DFT results

clean (-111)-oriented monoclinic ZrO₂ surface, surface Zr atom (bonded to 6 O, and to C of the adsorbate; 1.4 Å below the adsorbate-free surface's top heavy atom) beside intact adsorbed Ru(EtCp)2, adsorbed at an areal density of 0.75/nm²
functional: r2SCAN on r2SCAN+rVV10 geometries
ground-state Bader charge of Zr: 2.62 e
atoms-in-molecules (AIM) charge on Zr with the core vacancy present and its charge counted: 2.63 e